Calculated properties

Boltzmann equation in PET-MAD, on a structure that the potential relaxed and DFT didn't run on O8 Pt3 Zn2 [R-3m], temperature: 300 finished: share of the lattice thermal conductivity that is tunnelling between modes at 300 K by the Boltzmann equation in a learned potential = 1.25 %, share of the heat-carrying phonons' scattering that is by four-phonon collisions at 300 K by the Boltzmann equation in a learned potential = 7.3 %, free path beyond which half of the heat is carried at 300 K by the Boltzmann equation in a learned potential = 160.6 nm, lattice thermal conductivity along a at 300 K by the Boltzmann equation in a learned potential = 31.78 W/(m K), lattice thermal conductivity along b at 300 K by the Boltzmann equation in a learned potential = 31.78 W/(m K), lattice thermal conductivity along c at 300 K by the Boltzmann equation in a learned potential = 6.75 W/(m K)
r2SCAN+U run on FeNbO4 (iron orthoniobate) [Pmmn] finished: bulk modulus = 214 GPa